First-principles data

r²SCAN+rVV10 shifted to the HSE06 gap run on CsKSiSe2S [C2/m] finished: refractive index nb at 589 nm = 1.94, refractive index n for 589 nm light polarised at 62° to the c axis = 2.08, index of refraction at 23° to the a-axis for a wavelength of 589 nm = 2.11